Calculated properties

Compound, Symmetry, Theory, Result
hexagonal CsK4CuAs2, P6_3/mmc, r2SCAN+rVV10 shifted to the HSE06 gap, ordinary refractive index at 589 nm 2.81; RI at 589 nm (along c) 3.75
monoclinic Ba2InF8, C2/m, r2SCAN shifted to the HSE06 gap, refractive index at 589 nm for light polarized along b 1.68; index of refraction at 589 nm for light polarized 42° from the c-axis 1.96; real part of the refractive index at 589 nm with the electric field 21° off the a axis 2.33